Task: estimate the r2SCAN result for the C-Zn pair (C_O–Zn_Ga) in beta-Ga2O3 [#12] (charge +3, on the O site with 3 Ga at 1.84 to 1.94 Å and the Ga site with 4 O at 1.84 to 1.87 Å, atom: O with 1 C at 1.29 Å and 1 Ga at 2.12 Å, 1.3 Å from the defect).
Answer: ground-state Bader charge of O -1.28 e and change in O Bader charge relative to the perfect crystal 0.03 e

Task: estimate the PBEsol ΔSCF on r2SCAN+rVV10 geometries result for a surface Hf atom (bonded to 5 O, and to N of the adsorbate; 0.8 Å below the adsorbate-free surface's top heavy atom) beside intact adsorbed NH3 on pristine monoclinic HfO2(001) (θ = 0.95 nm⁻²) (remark: its lab check passed, but had no case like this; the surface is metastable, as it has a lower form; less sure for a transition metal in a compound).
Answer: binding energy offset of the hafnium 4f7/2 photoemission peak from the substrate's own peak 0.03 eV

Task: estimate the rev-vdW-DF2 with HSE06 band edges result for Se substituting for P (Se_P) in zincblende AlP [#216] (Δμ_i = 0 for all elements, relative to the elemental phases) (remark: not checked against measurements).
Answer: formation energy (E_F = E_g/2) -0.33 eV and thermodynamically stable charge state at E_F = E_VBM + E_g/2 1 e

Task: estimate the optB88-vdW on rev-vdW-DF2 geometries result for an ordered monolayer of the phosphonic acid C6H6F9O3P (R-PO(OH)2 → RPO3H* + H*, R = 1H,1H,2H,2H-perfluorohexyl, H* on a surface anion) on bare AlN(10-10) (2.16 molecules per nm², 1 per cell) (remark: not checked against measurements; protons moved, so the layer isn't quite the equation's product).
Answer: reaction energy per molecule relative to the uncoated surface and gas-phase molecules (negative = favorable) -7.42 eV

Task: estimate the r2SCAN result for Bi at the Σ13 (320)[001] symmetric tilt grain boundary in fcc Cu (substituting on the most open Cu site, one solute atom per 0.69 nm²) (remark: this method missed its lab check).
Answer: segregation energy relative to a substitutional site in bulk Cu (negative = favorable segregation) -1.47 eV

Q: What does r2SCAN give for an O atom (bonded to 2 In and 1 Ga; 3.55 Å from the defect) at an O vacancy with one H 4.3 Å away (charge -1; as H on metal; the missing O was bonded to 1 In and 2 Ga; the metals nearest to the vacant site are Ga at 1.6 Å, Ga at 1.7 Å, In at 1.8 Å, Ga at 2.7 Å and Ga at 4.2 Å) in amorphous In-Ga-O with In:Ga = 1:1 (remark: such values missed their lab check; a learned potential made the glass; metals trap two of the electrons, and in HSE06 such forms are almost never as stable as charge +1)?
A: The ¹⁷O C_Q is 4.89 MHz and the η_Q is 0.56.

Q: What does ωB97M-V//r2SCAN+rVV10 give for the ligand transfer F* + AlCl(CH3)2 → Cl* + AlF(CH3)2, which hands Cl to a top Sc atom (originally bonded to 5 F; already with 2 Cl in place of as many F) on 5-fold site on the ScF3(100) surface (lateral cell area of 1.62 nm²) (remark: r2SCAN+rVV10 missed its lab check on barriers; a lower path may exist; other bonds change too; the barrier may be largely the molecule's release from another site)?
A: The barrier height measured from the adsorbed state is 1.65 eV, the apparent activation barrier relative to the separated reactants is -0.72 eV, the energy barrier of the back reaction from the adsorbed products is 0.84 eV and the E_a,overall (largest rise from any state to a later one, incl. desorption) is 2.06 eV.

Q: What does rev-vdW-DF2//r2SCAN+rVV10 give for the reaction Al* + 3 F* + 2 CH3COOH(g) → Al vacancy + AlF(CH3COO)2(g) + 2 HF(g) at a top Al atom (originally bonded to 3 O and 3 F) on fluorinated α-Al2O3(0001), with 15.3 F per nm² (1.37 nm² cell) (remark: r2SCAN+rVV10 missed its lab check on which materials etch)?
A: The overall reaction energy per atom removed is 3.71 eV.

Task: estimate the harmonic transition-state theory on r2SCAN+rVV10//rev-vdW-DF2 result for the reaction Ti(CH3)Cl3* → Ti(CH2)Cl3* + H* on Al-terminated γ-TiAl(110) precovered with 6.6 C2H5 per nm² (simulation cell of 1.37 nm² in the surface plane) (remark: the same calculation in rev-vdW-DF2 missed its lab check on clean surfaces' barriers; the surface itself rearranges; an adsorbed state may be short-lived; the layer rearranges into a higher form than its reference, and a lower one may exist; may include a further rebuilding of the surface; the slab's lower magnetic state isn't used; may be too fast, as any rise to the separated fragments isn't counted).
Answer: log10(k_1/s⁻¹), forward step, T = 200 °C -17.0, log10(k_1/s⁻¹), forward step, T = 300 °C -12.0 and log10(k_1/s⁻¹), forward step, T = 400 °C -8.4

Task: estimate the HSE06 result for S-substitutional Sc in freestanding ML 2H-MoS2 (remark: the spin is unsure; such sites, shapes and spins missed their lab check).
Answer: net magnetic moment from spin at q = +1 2 μB

Q: What does RPBE//rev-vdW-DF2 give for the step HI* + F* → HF* + I* on Mo(110) with a preadsorbed F coverage of 10.7 nm⁻² (simulation cell of 1.12 nm² in the surface plane) (remark: an adsorbed state may be short-lived; the layer rearranges into a higher form than its reference, and a lower one may exist; the layer has a lower arrangement that the search missed)?
A: The reaction barrier referenced to the separately adsorbed reactants is 0.35 eV and the reverse E_a relative to isolated adsorbed products is 1.42 eV.

Task: estimate the RPBE + harmonic transition-state theory on rescaled rev-vdW-DF2 geometries and vibrations result for outward diffusion of O at the Rh(111) surface (the most weakly bound atom of an adsorbed layer of 14.2 O atoms/nm² (8 per cell), with the others left on the surface, from its most stable site up to 2.15 Å deep to that on the surface) (remark: not checked against measurements; the saddle leads to a state with a displaced host atom).
Answer: log₁₀[k(200 °C)/s⁻¹] 1.9, log₁₀[k(300 °C)/s⁻¹] 4.0 and log₁₀[k(400 °C)/s⁻¹] 5.4

Q: What does r2SCAN give for a Ga atom (neighbours O at 1.82, 1.84 and 1.88 Å; H at 1.58 Å; nearest metal Zn at 2.90 Å; 1.58 Å from the defect) at an O vacancy with one H 4.1 Å away (charge -1; as H on metal; the missing O was bonded to 2 Ga and 1 Zn; the metals nearest to the vacant site are Zn at 1.3 Å, Ga at 1.4 Å, Ga at 2.5 Å, Ga at 3.3 Å and Ga at 3.7 Å) in amorphous Ga-Zn-O with Ga:Zn = 2:1 (remark: such values missed their lab check; a learned potential made the glass; metals trap two of the electrons; includes a lasting rearrangement of the glass)?
A: The ⁷¹Ga NMR quadrupolar coupling parameter C_Q is 10.5 MHz and the η_Q is 0.72.

Q: What does HSE06 ΔSCF give for a Ga atom (bonded to 1 H at 1.83 Å and 4 N at 1.97 to 2.03 Å; bonded to the added H; 6.1 Å into the GaN from the interface at the Ga face (0001) of GaN) at interstitial H (charge -1; 5.5 Å into the GaN from the interface at the Ga face (0001) of GaN) in a stack of fully strained Al0.25Ga0.75N on (0001) GaN (remark: atoms' shifts narrowly missed their lab check; one small model of the interface; the alloy is an ordered stand-in)?
A: The Ga 2p core-level shift relative to the mean binding energy inside defect-free GaN is -0.70 eV.

Q: What does r2SCAN give for In at the coincidence interface of Ru(0001) with Al-terminated α-Al2O3(0001) (one solute atom per 0.76 nm², with Al2O3 strained -1.6% and -1.6% to fit a 3:1 surface-cell match at 30° rotation) (remark: this method missed its lab check; an idealized interface, with no sites tried inside the Al2O3; the cell's two interfaces act on each other across the thin layer; a lower structure may exist; a lower, rearranged form isn't counted)?
A: The solute-induced change in the work of separation per solute atom in the Rice-Wang model, solute on the Ru side after fracture (negative = embrittling) is -2.58 eV and the W_sep(segregated) − W_sep(clean), solute on the Ru free surface is -0.54 J/m².

Q: What does r2SCAN give for Pt substituting for Si (Pt_Si) in HfSiO4 [#141]?
A: The nearest-neighbor Pt-O distance (charge state -2) is 1.98 angstrom, the Δr(Pt) from the lattice site, q = -2 is 0.00 angstrom, the nearest-neighbor Pt-O distance (charge state -4) is 1.97 angstrom and the Δr(Pt) from the lattice site, q = -4 is 0.92 angstrom.

Q: What does ωB97M-V//r2SCAN+rVV10 give for the reaction SbH3(g) → SbH2* + H* (dissociative adsorption; SbH2 goes to the Ga atom and H to the Sb atom) at two bonded surface atoms (bare Ga and bare Sb) on clean GaSb(110) surface (1.58 nm² slab cell) (remark: not checked against measurements)?
A: The reactant adsorption energy (negative if bound) is -0.68 eV and the energy change on going from the separated reactants to the product is -0.44 eV.

Q: What does LAK on r2SCAN geometries give for an O atom (bonded to 1 In, 1 Ga and 1 Zn; 2.33 Å from the defect) at interstitial H (charge +1; as a hydroxyl; nearest metals Zn at 2.3 Å, In at 2.4 Å, In at 2.6 Å, In at 2.7 Å and In at 3.5 Å) in amorphous InGaZnO_x (In/Ga/Zn molar ratio 3/2/1) (remark: such values missed their lab check; a learned potential made the glass)?
A: The ¹⁷O C_Q is 4.48 MHz.

Q: What does LAK on r2SCAN geometries give for an O atom (bonded to 1 In, 2 Ga and 1 Zn at 1.88 to 2.32 Å) in amorphous InGaZnO_x (In/Ga/Zn molar ratio 2/3/1) (pristine, quenched model 8) (remark: such values missed their lab check; a learned potential made the glass)?
A: The ¹⁷O C_Q is 2.30 MHz.

Task: estimate the HSE06 result for a regular arsenic-arsenic bond near the interface of Al2O3 with the arsenic-terminated (001) face of GaAs (1.0 Å into the GaAs from interface 1, the upper As-terminated (001) face of GaAs against Al2O3, at a site bonded to 1 As + 2 Ga) (remark: one site in one model; this method missed its lab check).
Answer: a_iso (75As, atom with the most spin, q = -1) 115.6 MHz

Q: What does HSE06 give for the Ti-O pair (Ti_In–O_i) in c-In2O3 (charge +2, spin 1/2, on the In site with 6 O at a mean 2.19 Å, about C1 symmetry, nucleus: In with 6 O at 2.08 to 2.29 Å, 3.21 Å from the atom with the most spin) (remark: the isotropic part lacks core polarization)?
A: The ¹¹⁵In isotropic hyperfine constant is -17.0 MHz and the ¹¹⁵In dipolar hyperfine coupling T (A∥ = A_iso + 2T) is -0.32 MHz.

Q: What does r2SCAN give for an In atom (bonded to 5 O and 1 H; to 6 O without the defect; 2.30 Å from the defect) at an O vacancy holding two H (charge +2; as one H on metal and a hydroxyl; the missing O was bonded to 2 In and 2 Ga; nearest metals Ga at 1.9 Å, In at 2.2 Å, In at 2.3 Å, Ga at 3.3 Å and Ga at 3.5 Å) in amorphous In-Ga-O with In:Ga = 2:1 (remark: not checked against measurements; a learned potential made the glass; without the cell's charged background, about 0.2 eV higher per unit of positive charge; with the core hole its sign may differ)?
A: The initial-state In 1s binding energy relative to the average for indium in the defect-free film is 0.51 eV and the initial-state ΔBE(In 1s) vs. the same atom without the defect is 0.61 eV.

Task: estimate the HISS result for P on C's site next to interstitial H in 4H-SiC [P63mc] (on the hexagonal site of C, net spin 0 μB at charge +2 and 1 μB at charge +1, in a metastable form at charge +2) (remark: one charge is never the lowest (negative U); the pair isn't bound at some charges; such values missed their lab check).
Answer: E_abs for electron photoemission to the conduction band from q = +1 (vertical) 3.67 eV

Q: What does r2SCAN with semicore states give for an In atom (bonded to 5 O at 2.08 to 2.16 Å) in amorphous In-Zn-O with In:Zn = 2:1 (pristine, quenched model 7) (remark: such values missed their lab check, which had only other elements; a learned potential made the glass)?
A: The ¹¹⁵In NQCC (C_Q) is -87 MHz.

Task: estimate the DD-RSH-CAM result for Rh substituting for Pb (Rh_Pb) in TiZrPb2O6 [#160] (3a site, CN = 9 (O), d_avg = 2.77 Å) (remark: less sure for a partly filled d or f shell).
Answer: E(4+/3+) - E_VBM 0.56 eV, E_CBM - E(4+/3+) 3.86 eV, E(3+/+) - E_VBM 0.73 eV, E_CBM - E(3+/+) 3.69 eV, E(+/0) - E_VBM 1.34 eV and E_CBM - E(+/0) 3.07 eV

Task: estimate the RPBE on r2SCAN geometries result for Mg interstitial in a-Zr41Si11N48 (relaxed from the largest voids, site-averaged) (remark: not checked against measurements; a learned potential made the glass; the glass settled further at some sites).
Answer: solution energy relative to bulk Mg 0.35 eV

Q: What does detailed balance with unit sticking on r2SCAN+rVV10//rev-vdW-DF2 give for Ru(Me-amd)2(CO)2 adsorbed on Ru/Si-terminated CsCl-type RuSi(110) (Me-amd: N,N'-dimethylacetamidinate) (remark: the same calculation in rev-vdW-DF2 missed its lab check on binding energies)?
A: The log10 of the desorption rate constant in s⁻¹ at 200 °C is 6.7.

Task: estimate the r2SCAN+rVV10 result for the reaction O-H* + GeCl4 + pyridine → O-GeCl3* + pyridine·HCl (first ligand exchange) on (101) surface of α-cristobalite SiO2 with 4.9 Q³ silanols per nm² (periodic cell with a 1.63 nm² cross section).
Answer: vacuum-aligned highest occupied eigenvalue of the initial slab -8.31 eV, lowest unoccupied energy level of the starting slab with respect to vacuum -1.60 eV, vacuum-referenced highest occupied level of the reacted slab once any volatile product has desorbed -7.85 eV and slab LUMO energy relative to vacuum after the reaction step (any gaseous product removed) -3.12 eV

Q: What does r2SCAN+rVV10 give for a single Ti adatom at a close-packed step of Al(100) (remark: this method missed its lab check on barriers; the adatom is metastable, as it's lower once it enters or rearranges the surface; it may sink or react before it hops)?
A: The diffusion barrier for hops on the terrace above the step is 0.463 eV, the E_a for hopping along the step foot is 0.261 eV, the activation energy for hopping down over the step edge, starting at the upper edge is 1.344 eV, the E_ES (hopping), descent saddle relative to terrace saddle is 0.784 eV, the step-down diffusion barrier via atomic exchange, relative to the upper-edge site is 0.318 eV and the ΔE_ES for the exchange mechanism, E_TS(descent) − E_TS(terrace) is -0.242 eV.

Q: What does HSE06 on r2SCAN geometries give for a Zn atom (bonded to 4 O; to 5 O without the defect; 2.02 Å from the defect) at an O vacancy (charge +2; the missing O was bonded to 1 Ga and 2 Zn; nearest metals Zn at 2.0 Å, Zn at 2.7 Å, Ga at 2.7 Å, Zn at 2.8 Å and Zn at 3.0 Å) in amorphous Ga-Zn oxide (Ga:Zn = 1:5) (remark: such values missed their lab check; a learned potential made the glass; includes a lasting rearrangement of the glass)?
A: The C_Q(⁶⁷Zn) is 22.3 MHz.

Task: estimate the harmonic transition-state theory on r2SCAN+rVV10//rev-vdW-DF2 result for the reaction SiH4* → SiH3* + H* on Co/Si-terminated CoSi(100) precovered with 3.2 Me-amd per nm² (1.56 nm² cell, Me-amd: N,N'-dimethylacetamidinate) (remark: the same calculation in rev-vdW-DF2 missed its lab check on clean surfaces' barriers; the layer rearranges into a lower form than its reference; the layer has a lower arrangement that the search missed; the slab's lower magnetic state isn't used).
Answer: common logarithm of the rate constant of the back reaction in s⁻¹ per site, at 300 °C and unit coverages 7.5

Task: estimate the HSE06 result for La on Zr's site next to Y on Zr's site in monoclinic ZrO2 [P21/c] (charge -1, spin 1/2, about C1 symmetry, nucleus: Zr with 7 O at 2.05 to 2.25 Å, 3.07 Å from the atom with the most spin) (remark: this charge is never the stable one; the isotropic part lacks core polarization).
Answer: anisotropic component (A∥ − A_iso)/2 of the ⁹¹Zr hyperfine tensor 0.21 MHz